DFT results

With HSE06 hybrid DFT, we obtain for Mo₄O₂₁Rb₆U₂ (P-1, no. 2) a theoretical minimum direct band gap of 4.16 eV, a theoretical fundamental gap including spin–orbit effects of 3.78 eV and a theoretical direct gap E_g,dir with spin-orbit coupling included of 3.78 eV.

Calculations on C₁₈H₂₂MgO₁₄ (P-1, no. 2) with HSE06 hybrid DFT yield a theoretical minimum direct band gap of 4.27 eV and a theoretical fundamental gap including spin–orbit effects of 4.18 eV.

Calculations on AsBi₃S₃Te₃ (R3m, no. 160) with HSE06 hybrid DFT yield a theoretical minimum direct band gap of 0.40 eV and a theoretical fundamental gap including spin–orbit effects of 0.00 eV.

Calculations on Li4PdIrO6 (C2) with HSE06 hybrid DFT yield a theoretical minimum direct band gap of 1.52 eV.

With HSE06 hybrid DFT, we obtain for Ba₂O₅RbRu (Immm, no. 71) a theoretical minimum direct band gap of 2.74 eV.

Calculations on Sr2MgS3 (P-3m1) with HSE06 hybrid DFT yield a theoretical minimum direct band gap of 4.08 eV and a theoretical fundamental gap including spin–orbit effects of 3.46 eV.

With HSE06 hybrid DFT, we obtain for Li2NiO2 (Immm) a theoretical minimum direct band gap of 4.16 eV and a theoretical fundamental gap including spin–orbit effects of 3.78 eV.

Calculations on AgMnO₈Se₂ (C2/m, no. 12) with GW (G0W0@r2SCAN) yield a theoretical minimum direct band gap of 2.15 eV, a theoretical fundamental gap including spin–orbit effects of 2.07 eV, a Z factor at the valence band edge of 0.68 and a Z factor at the conduction band edge of 0.68.

With HSE06 hybrid DFT, we obtain for C₁₂H₂₄Br₂FeN₂₄O₆ (P-1, no. 2) a theoretical minimum direct band gap of 1.91 eV and a theoretical fundamental gap including spin–orbit effects of 1.90 eV.

Calculations on bismuth octaborate (P-1, no. 2) with HSE06 hybrid DFT yield a theoretical minimum direct band gap of 6.03 eV, a theoretical fundamental gap including spin–orbit effects of 5.02 eV and a theoretical direct gap E_g,dir with spin-orbit coupling included of 5.22 eV.

Calculations on Ag₂I₄KLi (I222, no. 23) with r2SCAN+rVV10 yield a theoretical minimum direct band gap of 2.72 eV and a theoretical fundamental gap including spin–orbit effects of 1.66 eV.

With r2SCAN meta-GGA, we obtain for AlMnS₅Sr₂ (P1, no. 1) a theoretical minimum direct band gap of 0.71 eV.

With r2SCAN+rVV10, we obtain for K₃PmSe₆Sm₂ (C2/m, no. 12) (remark: 4f levels left out) a theoretical minimum direct band gap of 2.60 eV.

Calculations on Br₆Cs₂LiNp (Fm-3m, no. 225) with r2SCAN+U yield a theoretical minimum direct band gap of 2.77 eV and a theoretical fundamental gap including spin–orbit effects of 2.63 eV.

Calculations on Cl₅CuKTl₂ (Ibam, no. 72) with HSE06 hybrid DFT yield a theoretical minimum direct band gap of 1.10 eV and a theoretical fundamental gap including spin–orbit effects of 1.07 eV.

Calculations on F₂I₄Rb₂U (C2/m, no. 12) with HSE06 hybrid DFT yield a theoretical minimum direct band gap of 3.36 eV.

Calculations on ordered Mg₀.₅Cd₀.₅S (Cm, no. 8) with HSE06 hybrid DFT yield a theoretical minimum direct band gap of 3.12 eV and a theoretical fundamental gap including spin–orbit effects of 3.12 eV.

With HSE06 hybrid DFT, we obtain for YSF (C2/m) a theoretical minimum direct band gap of 3.93 eV and a theoretical fundamental gap including spin–orbit effects of 3.93 eV.

With HSE06 hybrid DFT, we obtain for FrGaP (Immm, no. 71) a theoretical minimum direct band gap of 1.17 eV, a theoretical fundamental gap including spin–orbit effects of 0.25 eV and a theoretical direct gap E_g,dir with spin-orbit coupling included of 1.17 eV.

With HSE06 hybrid DFT, we obtain for C₄H₇GaO₈ (Ibam, no. 72) a theoretical minimum direct band gap of 6.50 eV and a theoretical fundamental gap including spin–orbit effects of 6.43 eV.

Calculations on Cl₂F₂Tc (Immm, no. 71) with HSE06 hybrid DFT yield a theoretical minimum direct band gap of 2.54 eV.

Calculations on Rb2NaZn2H5C4O14 (P21/c) with HSE06 hybrid DFT yield a theoretical minimum direct band gap of 6.33 eV and a theoretical fundamental gap including spin–orbit effects of 6.33 eV.

Calculations on Mg₆O₈Sn (Fm-3m, no. 225) with GW (G0W0@r2SCAN) yield a theoretical minimum direct band gap of 6.83 eV, a Z factor at the valence band edge of 0.80, a Z factor at the conduction band edge of 0.85, a theoretical fundamental gap including spin–orbit effects of 6.83 eV and a theoretical direct gap E_g,dir with spin-orbit coupling included of 6.83 eV.

Calculations on RbV2SbO8 (C2/m) with HSE06 hybrid DFT yield a theoretical minimum direct band gap of 4.65 eV, a theoretical fundamental gap including spin–orbit effects of 4.37 eV and a theoretical direct gap E_g,dir with spin-orbit coupling included of 4.65 eV.